La₆Al₂SiSe₁₄ in #143
functional: r2SCAN+rVV10
me*: 0.88 m_0

ScVSbO6 in C2/c
functional: r2SCAN+U
me*: 3.50 m_0

C₁₂H₁₂Cl₆Cu₂Zr in #11
functional: r2SCAN+rVV10
me*: 4.90 m_0

SrSe₃ in #4
functional: r2SCAN+rVV10
me*: 0.46 m_0

NaH₂PO₄·2H₂O in #19
functional: r2SCAN
me*: 0.54 m_0

La₂GeS₅ in #14
functional: r2SCAN
me*: 2.10 m_0

Cs₃RbK₄Cl₈ in #166
functional: r2SCAN+rVV10
me*: 0.44 m_0

Ca2InAlS5 in Cmc21
functional: r2SCAN
me*: 0.86 m_0

SrMgVF₆ in #163
functional: r2SCAN+U
me*: 0.56 m_0

Gd₂MgCoO₆ in #148
functional: r2SCAN+U
me*: 15.00 m_0

K3Dy2HoSe6 in C2/m
functional: r2SCAN+rVV10
me*: 0.51 m_0

C₄H₇AgN₂O₃ in #20
functional: r2SCAN+rVV10
me*: 4.10 m_0

Co₃TeO₈ in #1
functional: r2SCAN+U
me*: 6.20 m_0

CaHfV₂O₈ in #119
functional: r2SCAN
me*: 1.10 m_0

Ba3LaBiS6 in R-3c
functional: r2SCAN+rVV10
me*: 1.50 m_0

Cm₂Tc₂O₇ in #227
functional: r2SCAN
me*: 2.90 m_0

Ca₃Er₂PuN₆ in #12
functional: r2SCAN
me*: 6.00 m_0

CsPmCr₂O₈ in #164
functional: r2SCAN
me*: 1.90 m_0

Pb₃Ga₃SbSi₂O₁₄ in #150
functional: r2SCAN
me*: 0.53 m_0

RaGa₂Te₄ in #97
functional: r2SCAN+rVV10
me*: 0.26 m_0

KAmSiSe4 in P21
functional: r2SCAN+rVV10
me*: 6.40 m_0

BaNdFe₂O₅ in #123
functional: r2SCAN+U
me*: 7.70 m_0

AgCuZnSnTe₄ in #82
functional: HSE06 + SOC
me*: 0.17 m_0

Rb₃Li₂TiF₉ in #164
functional: r2SCAN
me*: 49.00 m_0

Na₂ZnPtO₄ in #10
functional: r2SCAN
me*: 0.95 m_0

Bi₄MgO₈ in #2
functional: r2SCAN
me*: 0.79 m_0

Ba4Nb2WO12 in R3m
functional: r2SCAN
me*: 1.40 m_0

GaAlS3 in Cmc21
functional: r2SCAN+rVV10
me*: 0.49 m_0

SrV₄O₈ in #12
functional: r2SCAN+U
me*: 3.80 m_0

Rb₂K₂SI₂ in #139
functional: r2SCAN+rVV10
me*: 0.40 m_0

Rb₄La₃ScSe₈ in #166
functional: r2SCAN+rVV10
me*: 0.77 m_0

C₆H₁₄Mo₂N₂O₈S₄Zn in #4
functional: r2SCAN+rVV10
me*: 47.00 m_0